Simulation summary

With r2SCAN, we obtain for Co3GaMn2 [Cmmm] a volume of 11.5 Å³ per atom. With PBEsol, we obtain for BeCu2GeSeTe3 [P1] a transverse speed of sound in a polycrystal of 2.259 km/s and an elastic Debye temperature of 261.4 K.